Computed values

| Compound | System | Method | Remark | Lowest segregation energy, referenced to a substitutional site in bulk Al3Sc (negative values favour segregation) [eV] |
|---|---|---|---|---|
| W substituting for Al at the coincidence interface of Al3Sc(111) with N-terminated WC-type TaN(0001) | one solute atom per 0.87 nm², matched at 1:4 surface cells, rotated by 0°, TaN strained by -1.6% and -1.6% | RPBE | not checked against measurements; an idealized interface, with no sites tried inside the TaN; a lower, rearranged form isn't counted | -0.21 |